DFT results

When a Sr2Ru3O10(110) [C2/m]/TaN(100) [Fm-3m] stack is calculated with r²SCAN+rVV10, the work of separation W_sep is 4.70 J m-2, the shortest interatomic distance across the interface is 1.77 Å and the contact potential difference V_CPD is 2.36 eV.
When Fm-3m Ag(110) on R-3m KLaS2(10-14), fit 3 is calculated with r²SCAN+rVV10 (remark: this method failed a lab check: work of separation), the work of separation W_sep is 1.04 J m-2.